DFT results

TaNb3 (Fm-3m) (on the lattice of TaW3) was studied in PET-OMat-S (machine-learned potential) (remark: without LO-TO splitting), where its highest zone-center phonon frequency equals 249 cm⁻¹.
Within PBEsol, CoRuGeSi (P4mm) is found to have a density of states within about 0.2 eV of the Fermi level of 0.714 states/eV per atom and a mean Fermi velocity of 2.397 10⁵ m/s.